Calculated properties

Crystal; Space group; System; Theory; Remark; Result
Ca3MgTe4; Cmmm, No. 65; -; HSE06; -; "theoretical smallest direct gap 2.42 eV; theoretical band gap with SOC 1.93 eV"
InSb3Te6; R-3m, No. 166; -; r²SCAN+rVV10; -; "crystallographic density D_x 6.38 g/cc; decomposition energy ΔE_d (compound minus competing phases) 0 meV per atom; cohesive energy (E_coh) 2.81 eV per atom; DOS at the Fermi level 0.02 per eV per atom"
Ta3Nb; Fm-3m, No. 225; (110) face; r²SCAN; on (110), O next to Nb and Ta, H to Ta; adsorption energy ΔE_ads of H2O dissociated into neighboring fragments, calculated with r2SCAN -3.27 eV
CaMgS2; R-3m, No. 166; -; r²SCAN+rVV10; -; "crystallographic density D_x 2.66 g/cc; decomposition energy ΔE_d (compound minus competing phases) 27 meV per atom; cohesive energy (E_coh) 4.61 eV per atom"
CdZnSe2; R3m; -; r²SCAN+rVV10; -; "crystallographic density D_x 5.51 g/cc; decomposition energy ΔE_d (compound minus competing phases) 27 meV per atom; cohesive energy (E_coh) 2.85 eV per atom"
SrLaPt8B2; P6/mmm; (10-10) surface; r²SCAN; -; γ_surf 1.50 J/m²
HfNbGe; Pnma, No. 62; (101) face; r²SCAN; -; work function φ 4.00 eV
Mg2CdS3; Fdd2, No. 43; -; HSE06; -; theoretical E_gap 3.63 eV
Cr2Rh3; Cmcm, No. 63; -; r²SCAN+rVV10; -; enthalpy of formation -0.11 eV per atom
Y2ScN3; P-3m1, No. 164; -; r²SCAN; -; total magnetic moment per atom 0.00 μB per atom
BaSrTi2O6; I4mm; carriers: electrons; HSE06; -; minimum vertical separation between the two lowest conduction bands near the CBM (HSE06, up to 5 eV) 0.31 eV
V3N2; R-3c, No. 167; (11-23) face; r²SCAN; on (11−23), next to V; "dissociation barrier of adsorbed H2 (r2SCAN) 0.05 eV; adsorption energy ΔE_ads of H2 dissociated into neighboring fragments, calculated with r2SCAN -1.28 eV; TS energy for H2 bond scission calculated with the r2SCAN meta-GGA -0.50 eV"
rock-salt zirconium nitride; -; (100) face, slab: large; the study of adsorption in HSE06 (starting from r²SCAN's structures); -; oxygen adsorption energy calculated with the HSE06 hybrid functional -0.834 eV
chalcopyrite-type zinc tin antimonide; -; (110) face; r²SCAN; -; γ_surf 0.54 J/m²
CaLaGa; P63/mmc, No. 194; -; r²SCAN; -; enthalpy of formation -0.52 eV per atom
TaNb6Ga; Pm-3; (111) surface; r²SCAN; -; γ_surf 2.49 J/m²